{"formula": "Co4Ti3Sc", "sg": "P4/mmm", "xc": "r²SCAN", "average partial charge on scandium by Bader partitioning [e]": 1.46, "average partial charge on titanium by Bader partitioning [e]": 1.30, "average partial charge on cobalt by Bader partitioning [e]": -1.34}
{"formula": "glaserite-type tripotassium sodium diselenate", "sg": "P-3m1", "xc": "r²SCAN", "average partial charge on potassium by Bader partitioning [e]": 0.88, "average partial charge on sodium by Bader partitioning [e]": 0.90, "average partial charge on selenium by Bader partitioning [e]": 2.95, "average partial charge on oxygen by Bader partitioning [e]": -1.18}